{"compound": "MoW3Te8", "space_group": "Pm", "method": "r²SCAN+SOC", "remark": "doubtful: it includes the strain energy of another functional's geometry", "excess enthalpy over a mechanical mixture of P21/m MoTe₂ and P21/m WTe₂ [meV atom⁻¹]": -0.193}
{"compound": "Mo3WTe8", "space_group": "Pm", "method": "r²SCAN+SOC", "remark": "doubtful: it includes the strain energy of another functional's geometry", "excess enthalpy over a mechanical mixture of P21/m MoTe₂ and P21/m WTe₂ [meV atom⁻¹]": -0.461}